Computed values

Formula; System; Method; Remark; Adsorption energy before reaction (negative if bound) [eV]
clean Si(001)-(2×1) with rebonded SB steps; reaction SiH2Cl2(g) → SiHCl2* + H* (dissociative adsorption) at two neighbouring rebonded atoms at a step's foot (bare Si and bare Si), A = 4.73 nm² per surface cell; HSE06-D3(BJ)//r²SCAN+rVV10; "not checked against measurements; the steps were kept buckled, though a level form with spins is lower in some methods"; -0.84